First-principles data

When Fe3Ni2 [C2/m, monoclinic] is calculated with PET-OMat-S (machine-learned potential) (remark: without LO-TO splitting), the maximum zone-center phonon frequency (no LO-TO splitting) is 284 cm^-1.